Calculated properties

InCrO<sub>2</sub> (R-3m), +1.5% biaxial strain parallel to (11-20), zero out-of-plane strain by optB88-vdW => net magnetic moment μ 0.73 μ_B/atom